DFT results

Formula; Case; Theory; Remark; Quadrupole coupling C_Q of ¹⁷O [MHz]
amorphous InGaZnO4; "O atom (bonded to 3 In and 1 Ga; 3.58 Å from the defect) at an O vacancy (charge 0; the missing O was bonded to 1 In and 3 Zn; nearest metals Zn at 1.6 Å, In at 1.7 Å, Zn at 1.8 Å, Zn at 2.8 Å and Zn at 3.3 Å)"; HSE06 on r2SCAN geometries; "such values missed their lab check; a learned potential made the glass; includes a lasting rearrangement of the glass"; -1.11